First-principles data

1. 1T-HfS2 [P-3m1]: vdW-DF-C09 harmonic mean of the directional hole effective masses 0.625 m₀
2. AgFeBr2I2 [No. 5]: r²SCAN average electron effective mass 4.23 m₀
3. Mg2Zn2STe3 [R3m]: PBEsol ΔEf -0.63 eV per atom
4. tin selenide [No. 87]: HSE06 a-axis lattice constant 11.87 angstrom, lattice parameter c 3.922 angstrom, mass per unit volume 4.753 g/cc, average nearest-neighbour interatomic distance 2.703 angstrom, shortest Se–neighbor distance in the first coordination shell 2.703 angstrom, longest center-to-vertex distance in the Se coordination polyhedron 3.268 angstrom; vs measured: SnSe (Pnma): density 6.179 g/cm³